Computed values

AlNi2Sc in P4/mmm by PET-OMat-S (machine-learned potential) -> lowest optical phonon at the zone centre (negative if imaginary) 151.1 cm⁻¹